## cubic Sc2O3 in Ia-3, As on O's site
r²SCAN with HSE06 band edges results
remark: such peaks were too low in GaN; this method missed its lab check on levels
peak emission energy E_em for hole capture at charge -1 (if radiative): 2.50 eV